DFT results

## In2TaNbO8 (space group P2, #3), biaxially strained by +1.2% in the (010) plane
DFT (PBEsol) results
a-axis length: 4.903 Å
b: 5.731 Å
lattice parameter c: 5.220 Å
density: 7.149 g cm⁻³
average distance from each atom to its closest neighbor: 1.967 Å
minimum first-shell coordination distance d_min of Ta: 1.907 Å

## Cu4ZrSnO6 (space group Cm, #8)
hybrid DFT (HSE06) results
calculated band-gap energy: 0.98 eV

## TaW2Ti4Cr2 (space group C2/m, #12)
hybrid DFT (HSE06) results
DOS near EF (about ±0.2 eV): 0.854 states/eV per atom

## Y3CoAl3Si2 (space group P-62m), +4.5% shear strain between [0001] and [1-100]
r²SCAN+rVV10 results
DOS near EF (about ±0.2 eV): 0.266 states/eV per atom
E_strained − E_unstrained: 12.78 meV/atom
σ_shear: 4.874 GPa

## Cu3InSnBi (space group R3)
DFT (LDA) results
remark: doubtful
DOS near EF (about ±0.2 eV): 0.457 states/eV per atom

## Mg3Zn5S6Te2 (space group P3m1, #156)
HISS+SOC results
effective mass of electrons: 0.25 m_0

## Mn5Co (space group Pmmm, #47)
DFT (r2SCAN) results
remark: doubtful: a missing or small moment may come from starting with too little spin, or none
E_form: 0.50 eV per atom

## Rb2SrCdSb2 (space group P-4m2, #115)
hybrid DFT (HSE06) results
calculated direct band gap: 1.149 eV
hole effective mass (harmonic mean over directions): 0.681 m_0

## Mg2Au2AsSb (space group P3m1, #156)
DFT (PBEsol) results
density: 8.558 g cm⁻³
average distance from each atom to its closest neighbor: 2.704 Å
a-axis length: 4.386 Å
Mg-site bond length averaged over the 14 nearest neighbours: 3.256 Å

## Fe3Ir (space group P4/mmm, #123)
PET-OMat-S (machine-learned potential) results
atomic volume: 12.8 Å^3/atom

## Nb5CoRu5Pt (space group Imm2, #44)
DFT (r2SCAN) results
atomic volume: 15.3 Å^3/atom

## distrontium divanadate (space group C2/m, #12)
hybrid DFT (HSE06) results
a-axis length: 7.594 Å
b: 9.782 Å
lattice parameter c: 5.019 Å
density: 3.538 g cm⁻³
average distance from each atom to its closest neighbor: 1.838 Å
conventional-cell β: 101.6 degrees

## Pb3Hg3S2Se4 (space group Cm)
SevenNet-l3i5 (machine-learned potential) results
E_form: -0.31 eV per atom

## zinc tin trioxide (space group R32, #155)
DFT (PBEsol) results
lowest optical phonon frequency at Γ (imaginary shown as negative): 95.05 cm⁻¹

## ScMn2 (space group Fd-3m, #227), keeping the ScOs2 lattice
PBEsol+SOC results
DOS near EF (about ±0.2 eV): 1.594 states/eV per atom
maximum spin magnetic moment on a single atom: 0.667 μ_B
highest atom-resolved orbital moment mL in absolute value: 0.016 μ_B

## CsRbF4 (space group I41/amd)
DFT (PBEsol) results
E_form: -1.78 eV per atom

## SrPtPb (space group P63/mmc)
DFT (r2SCAN) results
density: 10.16 g cm⁻³
average distance from each atom to its closest neighbor: 2.991 Å
a-axis length: 4.809 Å
lattice parameter c: 7.991 Å
min. NN distance for Pb: 2.777 Å

## W2Pt2S3Se5 (space group Pm, #6)
SCAN results
R(589 nm): 40.90 %
index of refraction at 589 nm: 4.016
589 nm extinction coefficient: 1.423
index of refraction at 193 nm: 2.233
193 nm extinction coefficient: 1.914

## SrPtO3 (space group P6322)
DFT (PBEsol) results
static dielectric constant κ: 9.5

## ScRh2PtB (space group P4/mmm, #123)
RPA@r²SCAN results
remark: doubtful: it includes the strain energy of another functional's geometry
E_form: -0.79 eV per atom

## C5H5NS3 (space group P-1, #2)
HSE06+D3(BJ) results
calculated direct band gap: 2.798 eV

## Ag5FCl4 (space group I4/mmm, #139), biaxially strained by +1.2% in the (001) plane
PET-OMAD-S (machine-learned potential) results
atomic volume: 20.7 Å^3/atom

## TiIr (space group Pmma)
rVV10 results
DOS near EF (about ±0.4 eV): 0.888 states/eV per atom

## LaCo3CuC (space group P6/mmm, #191)
MS-PBEl results
DOS near EF (about ±0.4 eV): 0.659 states/eV per atom

## Sc2VNiO6 (space group P21/c, #14)
N12 results
DOS near EF (about ±0.4 eV): 0.454 states/eV per atom
spin polarization near the Fermi level: 8.23 %
maximum spin magnetic moment on a single atom: 1.247 μ_B

## MnFeGa (space group Pnma, #62)
DFT (PBEsol) results
DOS near EF (about ±0.4 eV): 0.683 states/eV per atom
spin polarization near the Fermi level: -0.42 %
G_Hill: 74.36 GPa
E_Hill: 192.1 GPa
maximum spin magnetic moment on a single atom: 2.838 μ_B
Poisson's ratio (Hill): 0.292

## Mg2AgAu3Hg10 (space group Cm, #8)
hybrid DFT (HSE06) results
calculated band-gap energy: 0.00 eV

## Ni3Pd2Al (space group C2/m, #12), keeping the Ni3Cu2Al lattice
DFT (LDA) results
DOS near EF (about ±0.2 eV): 0.880 states/eV per atom

## Ca2LaNbO6 (space group P21/c, #14), +1% strain applied along the [001] axis
TASK results
effective mass of electrons: 1.28 m_0

## MoCr4Al (space group F-43m, #216)
PET-OMat-S (machine-learned potential) results
bulk modulus B0: 224 GPa

## Ba2UCuO6 (space group Fm-3m)
SOGGA11 results
DOS near EF (about ±0.2 eV): 0.729 states/eV per atom

## Pt3Se4Te2 (space group Cm)
rev-vdW-DF2 results
atomic volume: 22.0 Å^3/atom